Computed values

Cu₂O₁₂S₃ (R-3, no. 148)
functional: r2SCAN
density: 3.34 g/cm³
formation energy with respect to competing phases: 38 meV/atom
E_coh per atom: 4.09 eV per atom

Be₄ReN₅ (beryllium rhenium nitride) (Cc, no. 9)
functional: HSE06
calculated band gap: 2.37 eV

Cs3InCl6 (P21/c)
functional: DD-RSH-CAM with spin-orbit coupling
calculated band gap: 7.71 eV

intermetallic VMo₃ (P4/mmm, no. 123)
functional: r2SCAN
K0: 257 GPa